At the r²SCAN level, cubic NaMgF$_{3}$ shows a net magnetic moment μ of 0.00 μ_B/atom.
At the r²SCAN level, CaHf2MgO6 [P4_2/nmc, tetragonal] shows a net magnetic moment μ of 0.00 μ_B/atom.
According to r²SCAN, tetragonal Lu$_{2}$Zn$_{4}$HfO$_{4}$S$_{5}$ [I$\bar{4}$m2, No. 119] has a net magnetic moment μ of 0.00 μ_B/atom.
According to r²SCAN, orthorhombic magnesium beryllium telluride (Mg$_{3}$BeTe$_{4}$) [Pmn2$_{1}$, No. 31] has a net magnetic moment μ of 0.00 μ_B/atom.
At the r²SCAN level, triclinic calcium yttrium osmium oxide (Ca$_{7}$Y$_{5}$Os$_{4}$O$_{24}$) [P1, No. 1] shows a net magnetic moment μ of 0.00 μ_B/atom.
According to HSE, orthorhombic magnesium zinc oxide (Mg$_{4}$ZnO$_{5}$) [Cmcm, No. 63] has a net magnetic moment μ of 0.00 μ_B/atom.
According to r²SCAN, Na3LuF6 [Ia-3] has a net magnetic moment μ of 0.00 μ_B/atom.
At the r2SCAN+U level, Lu3CuO6 [P-1] shows a net magnetic moment μ of 0.00 μ_B/atom.
According to r²SCAN, orthorhombic Li$_{3}$Ag$_{2}$AuGa$_{4}$Al$_{2}$O$_{12}$ [Cmcm, No. 63] has a net magnetic moment μ of 0.00 μ_B/atom.
At the GGA-PBEsol level, tetragonal intermetallic Ti$_{4}$CuAu$_{3}$ [P4mm, No. 99] shows a net magnetic moment μ of 0.00 μ_B/atom.
According to HSEsol, Cl4Cs2I2Pd [I4/mmm, tetragonal] has a net magnetic moment μ of 0.00 μ_B/atom.
At the r²SCAN level, orthorhombic rubidium lithium oxide (RbLiO$_{2}$) [Pnma, No. 62] shows a net magnetic moment μ of 0.00 μ_B/atom.
At the r²SCAN level, monoclinic nickel aluminum oxide (NiAlO$_{2}$) [C2/m, No. 12] shows a net magnetic moment μ of 0.00 μ_B/atom.
At the GGA-PBEsol level, ZnIn2Te4 [I-4] shows a net magnetic moment μ of 0.00 μ_B/atom.
According to r²SCAN, tetragonal intermetallic Ta$_{4}$MoFe [P4/mmm, No. 123] has a net magnetic moment μ of 0.00 μ_B/atom.
According to r2SCANh, Mg10Mn3O16 [C2/m] has a net magnetic moment μ of 0.00 μ_B/atom.
According to r²SCAN, orthorhombic intermetallic Li$_{2}$MgAl$_{20}$ [Cmmm, No. 65] has a net magnetic moment μ of 0.00 μ_B/atom.
At the r2SCAN+rVV10 level, Sb20S3F54 [P1] shows a net magnetic moment μ of 0.00 μ_B/atom.
At the r2SCAN+rVV10 level, orthorhombic MgAlSbTe [Pmn2$_{1}$, No. 31] shows a net magnetic moment μ of 0.00 μ_B/atom.
At the r²SCAN level, hexagonal terbium nickel boride (Tb$_{3}$Ni$_{7}$B$_{2}$) [P6$_{3}$/mmc, No. 194] (remark: 4f moments left out) shows a net magnetic moment μ of 0.00 μ_B/atom. Measurements on it find a saturation moment per atom of 2.22 μB (4.2 K, at 7 T).
At the r2SCAN+rVV10 level, Zn2Al4Cr6Te15 [P31m] (remark: the magnetic order is undecided) shows a net magnetic moment μ of 0.81 μ_B/atom.
At the r2SCAN+rVV10 level, tetragonal potassium gallium telluride (KGaTe$_{2}$) [I4/mcm, No. 140] shows a net magnetic moment μ of 0.00 μ_B/atom.
According to r2SCAN+U+rVV10, trigonal Co$_{5}$(TeO$_{6}$)(TeO$_{3}$)$_{2}$ [P3, No. 143] (remark: the magnetic order is undecided) has a net magnetic moment μ of 0.15 μ_B/atom.
At the GGA-PBEsol level, Y2NiCu3 [P21/m] shows a net magnetic moment μ of 0.00 μ_B/atom.